* antiparallel heterobilayer of PtS2 (top) and GaS (bottom) under the AbbA BaC → AbbA CbA sliding transition, stacking written from the bottom layer up, anion sites capitalized, lattice mismatch fully accommodated by strain: optB86b-vdW (remark: not checked against measurements; this method probably binds layers somewhat too strongly) interlayer binding energy (in AbbA CbA stacking) 20.79 meV/Å², sliding barrier out of AbbA CbA stacking 21.11 meV per unit cell, sliding barrier per area (out of AbbA CbA stacking) 1.916 meV/Å², interlayer slip barrier from AbbA BaC stacking 12.52 meV per unit cell
* product complex (PC) for InCl2I + HI → InClI2 + HCl (protolysis, gas phase), spin-zero state: PBE0-D3(BJ)//ωB97X-D3(BJ) (remark: not checked against measurements) enthalpy change from the free reactants at 298 K -59.6 kJ/mol
* Al(CH3CH(CH2)CH3)2(Me-amd)(ads) on CoAl(110) (Al/Co termination), Me-amd: N,N'-dimethylacetamidinate: optB88-vdW//rev-vdW-DF2 (remark: the same calculation in rev-vdW-DF2 missed its lab check on binding energies; the program warned about an electronic state) ΔG_ads (harmonic approximation, 300 °C, 10 Pa) -0.14 eV, ΔG_ads (harmonic approximation, 400 °C, 10 Pa) 0.22 eV
* amorphous In2O3, H atom (neighbours In at 1.91 Å (which has 5 O), In at 2.08 Å (5 O); nearest O at 2.65 and 2.69 Å) at an O vacancy holding one H (charge +1; as H on metal; the missing O was bonded to 4 In; nearest metals In at 2.1 Å, In at 2.1 Å, In at 2.4 Å, In at 2.5 Å and In at 3.5 Å): LAK on r2SCAN geometries (remark: such values missed their lab check, which had only other elements; a learned potential made the glass) C_Q (e²qQ/h) of ²H 0.033 MHz, quadrupolar asymmetry 0.63